Simulation summary

potassium aluminum zirconium oxide KAlZr$_2$O$_6$ (Amm2) by SCAN -> formation energy per atom -3.13 eV/atom
ZrNbFe$_4$ intermetallic (F-43m) by PBEsol -> theoretical bandgap 0.00 eV